Within revTPSS, HfZrW2Nb2 (space group Imm2) is found to have a calculated band-gap energy of 0.00 eV.